Q: What does optB88-vdW//rev-vdW-DF2 give for the reaction AlClI* → AlCl* + I* on Al-terminated Al3Ta(110) (remark: the same calculation in rev-vdW-DF2 missed its lab check)?
A: The forward activation barrier from the adsorbed reactant is 0.53 eV.

Task: estimate the r²SCAN+rVV10 result for GaN (wurtzite), La content 8.33% of cation sites ((0001)-oriented film at +2% epitaxial strain, biaxial, one Ga44La4N48 special quasirandom structure, uniform switching through the hexagonal layered (h-BN-type) phase).
Answer: average anion displacement relative to the cations 1.200 angstrom and path-averaged effective charge of an anion -3.05 e

Q: What does transition-state theory on rev-vdW-DF2//r²SCAN+rVV10 give for the reaction [C5H4N]* + Ru(dmbd)(CO)3 → [C5H4N]Ru(dmbd)(CO)2* + CO (Ru(dmbd)(CO)3 = tricarbonyl(2,3-dimethylbutadiene)ruthenium) at a full inhibitor layer of pyridine (bound by pyridine → C5H4N* + ½ H2; 4.7 per nm²), less one molecule per cell, on bare Cu(111) slab (supercell area 1.48 nm², p_gas = 10 Pa) (remark: not checked against measurements; from a constrained structure, not a true saddle; with estimated vibrations)?
A: The log k (base 10, k in s⁻¹) for the surface reaction from the adsorbed state at 250 °C is -26.9.

Q: What does ωB97X-D3(BJ) give for gaseous SnCl2(NH2)2⁺ (doublet, cation of: diamidodichlorotin)?
A: The zero-point vibrational energy (ZPVE) is 1.420 eV.

Task: estimate the r²SCAN+rVV10 result for adsorbed AsH3 on Si(111):CH3 with every surface Si site bearing one CH3 (molecularly adsorbed at 0.87 per nm²).
Answer: net atoms-in-molecules (Bader) charge on the adsorbate 0.00 e and change in vacuum level on adsorption 0.02 eV

Task: estimate the HSE06 on r²SCAN geometries result for a Ga atom (bonded to 4 O; 3.22 Å from the defect) at interstitial H (charge +1; as a hydroxyl; nearest metals Zn at 2.5 Å, Zn at 2.5 Å, In at 2.6 Å, In at 2.8 Å and In at 3.1 Å) in InGaZnO4 in the amorphous phase (remark: such values missed their lab check; a learned potential made the glass; includes a lasting rearrangement of the glass).
Answer: C_Q(⁷¹Ga) 13.8 MHz

Task: estimate the r²SCAN with semicore states result for an O atom (bonded to 3 In and 1 Zn at 2.08 to 2.25 Å) in amorphous In-Zn mixed oxide with a molar In-to-Zn ratio of 1:1 (undefected host, quenched structure no. 2) (remark: such values missed their lab check; a learned potential made the glass).
Answer: ¹⁷O quadrupole coupling constant (C_Q) -2.87 MHz

Q: What does PBEsol on r²SCAN geometries give for the inversion domain boundary of the type IDB* on (10-10) in AlN in P63mc, no. 186 (n = 2×10²⁰ cm⁻³) (remark: not checked against measurements)?
A: The planar fault energy is 251 mJ/m².

Q: What does r²SCAN+rVV10 on rev-vdW-DF2 geometries give for an ordered monolayer of the thiol C12H26S (R-SH → RS* + ½ H2, R = dodecyl) on unmodified gold (111) (areal density 4.58 nm⁻², 1-molecule supercell) (remark: this kind of calculation missed its lab check; without the metal adatoms that real thiolates bind; such changes were mostly too negative; without the herringbone reconstruction)?
A: The ΔΦ is -1.32 eV.

Task: estimate the vdW-DF2 result for EtI adsorbed on Ru(0001), with a quarter layer of O in hcp hollows (2×2) (coverage 0.99 per nm², intact) (remark: not checked against measurements).
Answer: E_ad (negative values indicate attraction to the surface) -0.88 eV

Q: What does RPBE//rev-vdW-DF2 give for the reaction 2 Al(CH3CH(CH2)CH3)3(g) + RhCp(CO)2(g) → RhAl(s) + AlCp(g) + 6 CH3C(CH2)CH3(g) + 2 CO(g) + 3 H2(g) (remark: this method missed its lab check, putting depositions too far uphill)?
A: The electronic contribution to the reaction energy is 2.70 eV, the thermodynamic driving force as ΔG of reaction at 200 °C, each gas at 1 bar is -4.51 eV, the thermodynamic driving force as ΔG of reaction at 300 °C, each gas at 1 bar is -5.81 eV and the thermodynamic driving force as ΔG of reaction at 400 °C, each gas at 1 bar is -7.10 eV.

Task: estimate the r²SCAN-D4/SMD//B3LYP-D4 result for the aq. reaction producing H2O + In(OH)2(OSbH2)(H2O) from H2O2 + In(OH)2(SbH2)(H2O) (non-ionized species at 1 mol·L⁻¹ in pure water, solvent not modeled explicitly) (remark: checked against only a few measurements).
Answer: Gibbs free energy of reaction at 25 °C -276.7 kJ mol⁻¹